compound & space group & case & theory & remark & result \\
\hline
MgZn2Se2Te & Cm & - & vdW-DF-cx & - & calculated energy band gap 1.6 eV \\
SnGe7C2 & I-4m2 & -1% biaxial strain in the (100) plane & DFT (PBEsol) & doubtful & average DOS within approximately ±0.2 eV of the Fermi level 0.171 states/eV per atom \\